Simulation summary

compound, symmetry, system, method, remark, result
CsSnTlCl6, P312, -, r²SCAN, -, electron effective mass 2.29 m₀
SnSiGe2, P3m1, +1.5% uniaxial strain along [1-100], GGA-PBEsol, -, lowest zone-centre optic mode frequency (negative when imaginary) 33.02 cm-1
famatinite In0.25Ga0.75As, -, pressurized to 6 GPa, HSE, -, a-axis lattice constant 5.649 Å; length of lattice vector c 11.28 Å; density 5.756 g/cm³; mean NN distance 2.422 Å; minimum first-shell distance around As 2.397 Å; first-shell As bond distance (max.) 2.559 Å
Au3GaAlSb5, "R3m, #160", -, HSE, -, average volume per atom 29.1 Å³ per atom
Hf2PtS5Se, "P3m1, #156", "ε_[1-100] = -1%, uniaxial", PET-MAD-S 1.6+D3(BJ) (machine-learned potential), -, strain energy 0.907 meV per atom; uniaxial stress (tension positive) -1.370 GPa
Mg4Pd3In, P4/mmm, -, r²SCAN, -, ΔHf -0.58 eV/atom
TiV3NiZn, "I4/mmm, #139", -, BEEF-vdW, doubtful: the cell and its end members may not have kept one structure, mixing energy relative to Ti4NiZn and V4NiZn in the P4/mmm structure 45.47 meV per atom
Mg3AuN, "Pm-3m, #221", -, rev-vdW-DF2, -, N(E) within ~0.2 eV of EF 0.264 states/eV per atom
Ag3Rh, P63/mmc, -, GGA-PBEsol, -, ΔHf 0.24 eV/atom
MgPbAsP, "I212121, #24", -, HSE, -, theoretical Eg 0.76 eV
LiCuHgSnS4, I-4, -, PBE0, -, theoretical Eg 2.15 eV
ordered AlAs0.8Sb0.2, "I-4m2, #119", -, GGA-PBEsol, doubtful, total (electronic + ionic) dielectric constant 12.1
ordered Rb0.5Li0.5Br, "Immm, #71", -, vdW-DF2, -, G_Hill 6.99 GPa; Young's modulus (Voigt–Reuss–Hill average) 18.45 GPa; Hill-averaged Poisson ratio 0.320; isotropic aggregate VP 2.879 km s⁻¹; polycrystalline transverse sound velocity 1.481 km s⁻¹
InGa2As3, "C2/m, #12", -, r²SCAN, -, mean distance between the arsenic site and the 4 closest atoms 2.515 Å
ordered Mo0.75W0.25O3, "Cm, #8", "under biaxial strain of +2.4% in the (001) plane, other dimensions fixed", r²SCAN, -, theoretical lowest direct band-gap energy E_dir 1.923 eV
Ta3Pt4, "I4/mmm, #139", -, GGA-PBEsol, -, average volume per atom 16.2 Å³ per atom